Simulation summary

Mn3FeCo2Ni2 (space group C222, orthorhombic) by PET-OMat-S (machine-learned potential) => heat of formation 0.0 eV/atom
Li6AsO5I (space group F-43m, cubic) by DFT-LDA => heat of formation -2.0 eV/atom
ordered CdS0.2Se0.8 (space group R3m, rhombohedral) by DFT-LDA => heat of formation -0.6 eV/atom
CuMgZnAlS4 (space group I-4, tetragonal) by r2SCAN meta-GGA => heat of formation -1.2 eV/atom
WRu3Ge4 (space group R3, rhombohedral) by r2SCAN meta-GGA => heat of formation -0.1 eV/atom
MgYNi2P2 (space group P-3m1, trigonal) by DFT (PBEsol) => heat of formation -1.0 eV/atom
CsClF (space group I4/mmm, tetragonal) by SevenNet-0 (machine-learned potential) => heat of formation -1.8 eV/atom
ScRhSe (space group F-43m, cubic) by RPA@r²SCAN => heat of formation -1.1 eV/atom